Simulation summary

At the r²SCAN on r²SCAN+rVV10 geometries level, a substrate-free Hf₀.₅Zr₀.₅O₂ film with a thickness of 8 cation layers, cut parallel to the (011) plane of the polar Pca21 crystal (polar c axis, layer-by-layer Hf/Zr ordering, 3 adsorbed HF per face per 37 Å² surface unit cell) (remark: not checked against measurements; includes the effect of the field from its faces' net charge) shows a surface excess energy per unit area relative to the parent crystal and gaseous HF at 0 K, averaged over both sides of -0.793 J m⁻² and an energy with respect to the bulk monoclinic (P21/c) phase and isolated HF at 0 K of -177.3 meV per cation.
According to r²SCAN with HSE06 band edges, a substitutional vanadium impurity at the Be site in wurtzite BeO (under the most favourable growth conditions for the dopant, Δμ_V = -0.08 eV and Δμ_Be = -1.49 eV relative to the elemental phases) (remark: not checked against measurements) has an E_f(q = +2, E_F = E_VBM) of -4.34 eV, an E_f(q = +1, E_F = E_VBM) of -2.06 eV, an E_f(q = 0, E_F = E_VBM) of 3.35 eV, an E_f(q = -1, E_F = E_VBM) of 10.89 eV, an E_f(q = -2, E_F = E_VBM) of 19.64 eV and a formation energy ΔE_f with the Fermi level at the center of the bandgap of 2.73 eV.
According to rev-vdW-DF2//r²SCAN+rVV10, AlCl₃ adsorbed on GaN(101̄0), with one F on each top Ga and one H on each top N (coverage 1.01 per nm², reacted: split into AlFCl2 (with F from the surface, on F) and Cl (on Ga), 1 Al-Cl bond opened) (remark: not checked against measurements; counts from the monomer, though the vapour can be largely dimers; other products may be lower) has a reactive adsorption energy from the gas (negative if exothermic) of -2.06 eV.
According to r²SCAN+rVV10, one CH4 molecule on free-standing pristine hexagonal bilayer SiO2 (at the transition state for passing through) has a center-of-mass height h_COM measured from the sheet midplane of 2.06 Å, a Bader charge of the molecule of -0.01 e, a minimum H(molecule)–Si(membrane) separation of 2.33 Å, a minimum H(molecule)–O(membrane) separation of 1.96 Å, a longest C-H bond length in the molecule of 1.085 Å and an aperture widening (avg. in-plane shift of nearest atoms away from guest) of 0.09 Å.
According to r²SCAN ΔSCF on r²SCAN+rVV10 geometries, a surface Cu atom (bonded to 9 Cu, and to P of the adsorbate; 0.1 Å above the adsorbate-free surface's top heavy atom) beside intact adsorbed PH3 on clean Cu(111) (surface coverage 1.14 nm⁻²) (remark: its lab check passed, but had no case like this) has a BE(Cu 2p3/2) relative to the Fermi edge with single-line experimental calibration of 933.18 eV, a binding energy offset of the copper 2p3/2 photoemission peak from the substrate's own peak of 0.37 eV, an initial-state contribution to the Cu 2p3/2 core-level shift relative to the substrate peak of 0.53 eV and a Cu 2p3/2 core-level shift from the substrate line (final-state part only) of -0.16 eV.
At the DLPNO-CCSD(T)/CBS//B3LYP-D4 plus ωB97M-V/SMD solvation with no outer waters level, the reaction [Ti(OH)₄(H₂O)₂] + C₃H₇NO₂ ⇌ [Ti(C₃H₆NO₂)(OH)₃(H₂O)] + 2 H₂O in aqueous solution (ligand, in any protonation state: L-alaninate) (remark: not checked against measurements, and ωB97M-V/SMD's mean absolute error on binding constants is 8.1 log units) shows a log_10 K (25 °C) of 9.5.
At the HSE06 on r²SCAN geometries level, a Ga atom (bonded to 5 O; 2.50 Å from the defect) at an O vacancy holding two H (charge +2; as one H on metal and a hydroxyl; the missing O was bonded to 2 In and 1 Ga; nearest metals Ga at 1.8 Å, In at 2.1 Å, In at 3.0 Å, Ga at 3.7 Å and Ga at 3.7 Å) in amorphous InGaZnO₄ (a-InGaZnO₄) (remark: such values missed their lab check; a learned potential made the glass) shows a C_Q(⁷¹Ga) of -3.4 MHz.
At the HSE level, interstitial Ta in 4H-SiC (P63mc) (net spin 0 μB at charge +1 and 1 μB at charge 0) (remark: a lower electronic state was found; such barriers missed their lab check, and real ones can be far lower) shows a Marcus barrier for electron capture in charge state +1 of 0.04 eV and a non-radiative hole-capture barrier by Marcus theory, starting from charge state 0 of 1.69 eV.